First-principles data

Zr6CoGa2 in P-62m, (11-20) surface by DFT (r2SCAN) → adsorption energy of F by r2SCAN -3.012 eV